- ordered Ba<sub>0.5</sub>Sr<sub>0.5</sub>AgSeF in P4mm: r²SCAN mean energy of the longitudinal polar phonons 25 meV
- Zr2Ni2InSb in I-42d: r²SCAN mean energy of the longitudinal polar phonons 31 meV
- Ba2CaAl2P4 in C2/m: r²SCAN+rVV10 and r²SCAN mean energy of the longitudinal polar phonons 33 meV
- Mg<sub>2</sub>ZnSeS<sub>2</sub> in Cmc2<sub>1</sub>: r²SCAN mean energy of the longitudinal polar phonons 45 meV
- Ta<sub>2</sub>RuPtSn<sub>2</sub> in I-42d: r²SCAN mean energy of the longitudinal polar phonons 29 meV
- stannite Ag<sub>2</sub>CdSnS<sub>4</sub>: r²SCAN+rVV10 and r²SCAN mean energy of the longitudinal polar phonons 32 meV
- niobium dioxyfluoride in Ima2: r²SCAN mean energy of the longitudinal polar phonons 83 meV
- AgGaGeSe4 in I-4: r²SCAN+rVV10 and r²SCAN mean energy of the longitudinal polar phonons 24 meV
- CdGaSbSe in R3m: r²SCAN+rVV10 and r²SCAN mean energy of the longitudinal polar phonons 25 meV
- La<sub>4</sub>O<sub>4</sub>SeS<sub>2</sub> in Amm2: r²SCAN mean energy of the longitudinal polar phonons 42 meV
- ordered Ba<sub>0.5</sub>Sr<sub>1.5</sub>Si in Pmc2<sub>1</sub>: r²SCAN mean energy of the longitudinal polar phonons 23 meV
- Ca2PdO4 in Pbam: r²SCAN mean energy of the longitudinal polar phonons 59 meV